Calculated properties

## MnCrTi2O6 (space group R3)
PET-OMat-S (machine-learned potential) results
remark: not the ground state
lowest Γ-point phonon frequency excluding acoustic modes (imaginary reported as negative): -229.1 cm⁻¹

## AuBiS2 (space group P-6m2)
PET-OMAD-S (machine-learned potential) results
lowest Γ-point phonon frequency excluding acoustic modes (imaginary reported as negative): 50.19 cm⁻¹

## LiCaSb (space group P4/nmm), +2% (001) biaxial strain
WC results
lowest Γ-point phonon frequency excluding acoustic modes (imaginary reported as negative): 79.86 cm⁻¹

## MoSTe (space group R3m), -0.8% (0001) biaxial strain
rev-vdW-DF2 results
lowest Γ-point phonon frequency excluding acoustic modes (imaginary reported as negative): 159.4 cm⁻¹